First-principles data

According to r²SCAN, Mn₂Co₃Al (space group Cmmm) has a ΔE_f of -0.27 eV atom⁻¹.
According to r²SCAN, TiVMn2 (space group Fm-3m) has a ΔE_f of -0.16 eV atom⁻¹.
At the r²SCAN level, Ti₆CoNi₂ (space group Amm2) shows a ΔE_f of -0.20 eV atom⁻¹.
At the r2SCAN+rVV10 level, Ba6AuP3 (space group P21/m) shows a ΔE_f of -1.03 eV atom⁻¹.